We ran DFT-HSE06 on the (110) face of strontium tetraborate [#31] (SrO-terminated, with O beneath, from the bulk band edges) and found that its IP is 7.43 eV. We ran r2SCAN+rVV10 on the (100) surface of Mg3CdTe4 [P-43m] (ending in half a plane of Mg over 2 Te, from the bulk band edges) and found that its IP is 6.98 eV. When the (010) face of CrVO4-type indium vanadate (terminated by half a plane of In, with 2 O beneath, from the bulk band edges) is calculated with DFT-r2SCAN, the IP is 9.21 eV. We ran DFT-r2SCAN on the (301) surface of CaC2O4 [Pmna] (ending in CaCO2 over CO2, from the bulk band edges) and found that its IP is 6.87 eV.